Crystal & Space group & Case & Theory & Os isomer shift relative to a ¹⁸⁹Ir source [mm/s] \\
\hline
Yb2ZnOsO6 & #12 & 189Os Mössbauer spectrum & r²SCAN & 0.07 \\
WOs3 & #194 & 189Os Mössbauer spectrum & r²SCAN & -0.75 \\
TlCr2OsO8 & Cmmm & 189Os Mössbauer spectrum & r²SCAN & -1.09 \\
SrGaOsO5 & #15 & 189Os Mössbauer spectrum & r²SCAN & 0.00 \\